Computed values

| compound | symmetry | system | functional | remark | result | lab value |
|---|---|---|---|---|---|---|
| Ga₃Ni₄Y₂Si | P4̄m2, #115 | neutral Ga vacancy (5-fold site), 30-atom cell, from the pure elements | SOGGA | doubtful: it includes the strain energy of another functional's geometry | formation energy 2.70 eV | - |
| SnRh₅ | Cmmm, #65 | (010) face, 5.8 Å film | N12 | - | average DOS within approximately ±0.2 eV of the Fermi level 1.546 states/eV per atom | - |
| ordered HfTaS₂.₅Se₁.₅ | P3m1, #156 | neutral Se antisite on the S site (site 5 of 5), 36-atom cell | GAM | - | average DOS within approximately ±0.4 eV of the Fermi level 0.336 states/eV per atom | - |
| HfAg₂Rb₂S₄ | C222, #21 | Sr at the Rb position, 1 in 8 | r2SCAN meta-GGA | - | length of lattice vector a 6.059 Å; b lattice parameter 13.51 Å; c 6.066 Å; average nearest-neighbor distance at the 18-coordinate dopant site 3.865 Å; ΔV/V (per-atom volumes) -0.440 % | - |
| ordered Mg₀.₂₅Zn₀.₇₅Te | P3m1, #156 | (112̄0) face, 10.8 Å film | HSE06 hybrid DFT | - | IP 5.93 eV | - |
| Ag₆TeO₆ (silver orthotellurate) | R3̄, #148 | (112̄0) face, 10.3 Å film | HSE03 | - | computed bandgap energy 1.13 eV | - |
| In₆Mn₃Zr | Pm, #6 | - | r2SCAN meta-GGA | - | average DOS within approximately ±0.4 eV of the Fermi level 0.506 states/eV per atom; spin polarization ratio near the Fermi energy -24.85 %; highest spin moment of any atom 4.153 μB; ΔE_mix vs. P4/m Mn₂In₃ and P4/m Zr₂In₃ -2.584 meV/atom | - |
| Co₅Fe₂Ti | I4/mmm, #139 | neutral Co antisite on the Fe site, 32-atom cell | GGA-PBEsol | - | average displacement of first-nearest-neighbor atoms away from the defect site 0.040 Å; greatest distance moved by any host atom 0.220 Å | - |
| Ti2TaRu3 | Cmmm | (010) surface, 6.5 Å film | r2SCAN meta-GGA | - | surface energy 2.59 J m-2 | - |
| BeCN₂ | I4̄2d, #122 | Zn at the Be position, 1 in 12 | r2SCAN+rVV10 | - | substitutional energy 1.69 eV | - |
| SbGaTe3 | P21/m | sheet, 2 layers | DFT-LDA | - | CBM depth below vacuum 4.81 eV | - |
| CoIr₂ | C2/m, #12 | (100) face, 4.7 Å film | r2SCAN+rVV10 | doubtful: it includes the strain energy of another functional's geometry | surface energy 3.39 J m-2 | - |
| In5Cl3I2 | C2/m | (010) surface, 4.8 Å film | HSE06 hybrid DFT | - | computed bandgap energy 3.30 eV | - |
| Hf₅Si₃ | P6₃/mcm, #193 | - | r2SCAN meta-GGA | - | length of lattice vector a 7.863 Å; c 5.480 Å | a = 7.89, c = 5.55 Å (Mn5Si3 type) |
| Sn₂NiPd | P3̄m1, #164 | (101̄0) face, 3.5 Å film | GGA-PBEsol | - | average DOS within approximately ±0.2 eV of the Fermi level 0.676 states/eV per atom | - |
| Pt₂Co | I4₁/amd, #141 | (001) face, 17.2 Å film | r2SCAN meta-GGA | - | computed bandgap energy 0.00 eV | - |